Q: What does linear response in r2SCAN give for Hf₄ZrC₄ (C2/m)?
A: The e-ph coupling parameter λ from the r²SCAN meta-GGA is 0.26.

Q: What does linear response in r2SCAN give for TaSiAs (P4/nmm)?
A: The e-ph coupling parameter λ from the r²SCAN meta-GGA is 0.28.